First-principles data

Co (space group P63/mmc), interstitial B, ferromagnetic, under 1 bar each of B2H6 and H2, if no compound forms
functional: PBEsol on rescaled RPBE geometries
remark: the same calculation in RPBE missed its lab check on heats of solution; beyond the dilute limit, so only a formal value
base-10 logarithm of the solid solubility of boron at 100 °C in atoms per matrix atom: -1.8
base-10 logarithm of the solid solubility of boron at 400 °C in atoms per matrix atom: 1.2
base-10 logarithm of the solid solubility of boron at 800 °C in atoms per matrix atom: 2.7

(101) surface of α-cristobalite SiO2 with a single-silanol density of 4.9 nm⁻², surface O atom (bonded to Si, and to Hf of the adsorbate; 0.4 Å below the adsorbate-free surface's top heavy atom) beside the adsorbed product of the step O-Hf(OEt)3* + H2O → O-Hf(OH)(OEt)2* + EtOH (earlier: Hf(OEt)4 monomer binds at O-H and loses OEt as EtOH), coverage 0.61 per nm²
functional: r2SCAN on r2SCAN+rVV10 geometries
remark: the product may have lower forms
Bader atomic charge q(O) in the electronic ground state: -1.46 e
Bader atomic charge q(O) in the core-hole final state, hole charge counted: -0.83 e

dissociation of adsorbed SiH3CH3 into adsorbed SiH2CH3 and H on F-covered, Si-terminated tetragonal MoSi2(112) (14.5 F nm⁻²), 1.24 nm² cell
functional: r2SCAN+rVV10//rev-vdW-DF2
remark: the same calculation in rev-vdW-DF2 missed its lab check on clean surfaces' barriers; the layer has a lower arrangement that the search missed; the surface itself rearranges; the layer rearranges into a higher form than its reference, and a lower one may exist; may include a further rebuilding of the surface; it binds differently on the clean surface
transition-state destabilisation relative to the clean surface, both energies referenced to the gas (positive = less stable): 0.45 eV

solid Mo(C4H7)(C5H5)(CO)2 (C4H7 has SMILES C=C([CH2-])C), molecular crystal, space group P21/c, 4 formula units per primitive cell, hypothetical packing copied from the Cr analogue
functional: r2SCAN+rVV10//rev-vdW-DF2
remark: the same calculation in rev-vdW-DF2 missed its lab check on differences between like compounds
static sublimation energy without vibrational contributions: 107.2 kJ mol⁻¹
estimated sublimation enthalpy ΔH_sub at 298 K (static ΔE_sub − 2RT): 102.2 kJ mol⁻¹

HfO2 (hafnium(IV) oxide) (space group Pca21), carbon on the hafnium site, in the growth that favours it most, with chemical potentials relative to the elements of -1.89 eV for C and -9.15 eV for Hf
functional: r2SCAN with HSE06 band edges
remark: an unsure finite-size correction; not checked against measurements
E_form at the VBM (q = -4): 20.14 eV

non-crystalline In-Zn oxide of metal composition In:Zn = 2:1, In atom (neighbours O at 2.09, 2.13, 2.20, 2.30 and 2.48 Å; H at 1.84 Å; nearest metal In at 3.18 Å; 1.84 Å from the defect) at an O vacancy holding one H (charge +1; as H on metal; the missing O was bonded to 4 In; nearest metals In at 2.1 Å, In at 2.2 Å, In at 2.6 Å, In at 3.0 Å and In at 3.5 Å)
functional: HSE06 on r2SCAN geometries
remark: such values missed their lab check, which had only other elements; a learned potential made the glass
QCC C_Q for In-115: 366 MHz
EFG asymmetry parameter η: 0.22

wurtzite gallium mononitride (space group P63mc), gallium self-interstitial, charge +3, atom: Ga with 6 N at 1.95 to 2.49 Å and 6 Ga at 2.41 to 2.58 Å, part of the defect
functional: r2SCAN ΔSCF
remark: such values missed their lab check, which had only other elements
change in gallium 2p binding energy from its perfect-crystal value: 2.83 eV
Ga 2p initial-state CLS vs. defect-free bulk: 3.13 eV
screening contribution to the Ga 2p binding-energy shift with respect to the pristine crystal: -0.30 eV

glassy In2O3, In atom (bonded to 5 O at 2.07 to 2.33 Å), defect-free, quenched sample 1
functional: r2SCAN meta-GGA
remark: such values missed their lab check, which had only other elements; a learned potential made the glass
QCC C_Q for In-115: -246 MHz
EFG asymmetry parameter η: 0.88

gas-phase dissociation AlHMeCl → AlHMe + Cl
functional: r2SCAN-D4//ωB97X-D3(BJ)
remark: not checked against measurements
BDE at 0 K: 5.13 eV

first transition state in the aqueous cleavage of the Si-O bond of Si(OSi(OH)3)2F-OSi(OH)3 (a cluster model of SiO2) by acid hydrolysis with H3O⁺, 3 further explicit waters, etchant at 1 mol/L, associative path; at this point: Si-O forms
functional: ωB97M-V/SMD//B3LYP-D4
Si-O Wiberg bond order (bond to the leaving group): 0.64
IAO partial charge of the central Si: 1.98 e
intrinsic atomic orbital (IAO) charge of the departing oxygen: -1.02 e
Si-O Wiberg bond order (forming bond): 0.23

an O vacancy in amorphous In-Ga-Zn oxide (In:Ga:Zn = 1:1:4), 156-atom sample no. 1
functional: r2SCAN meta-GGA
remark: a learned potential made the glass; not checked against measurements; the RPA puts such levels lower in energy
E_c − E(+2/0), lowest-energy site for each charge state: -0.24 eV

Si3N4 with an amorphous structure, reaction Si-N + HCl → Si-Cl + H-N of one molecule with one Si-N bond, at one 1.65 Å bond picked as typical, with the attacked Si bonded to 4 N, and the leaving N to 2 Si at an angle of 129° to the bond
functional: r2SCAN+rVV10
remark: a learned potential made the glass; other bonds change too; the molecule splits at another bond first; the attacked bond doesn't fully break
ZPE(products) − ZPE(free reactant molecule) − ZPE(empty glass): 0.19 eV